Calculated properties

The recoil ejection of Ru from the surface of initially bare Ru(0001), then modified (added O: 1.3 per nm²) (kick along the outward normal to the Ru atom, which has 9 Ru-Ru and 1 Ru-O bonds to the surface and lies 1.09 Å below the highest atom, 0.76 nm² cell at 0 K, one trajectory after a recoil of 9.393 eV) was studied in r2SCAN molecular dynamics, where its restoring force on Ru at 131.2 fs equals 0.96 eV/Å, its restoring force on Ru at 167.2 fs equals 0.49 eV/Å and its restoring force on Ru at 209.2 fs equals 0.24 eV/Å.